Simulation summary

r2SCAN+rVV10 gives initially clean amorphous HfO2 after adsorption of 5.0 HF/nm² (simulation cell with a 1.20 nm² cross-section parallel to the surface) (remark: a rebuilt layer, which a real surface needn't reach; from a provisional projection; one patch of a glass that a learned potential made) a mean pre-modification ICOHP of the unbroken back bonds to Hf for a lifted surface O atom that binds 2 added H of -6.42 eV and a post-modification average ICOHP of the intact back-bonds to Hf from a raised surface O coordinated to 2 added H of -3.68 eV.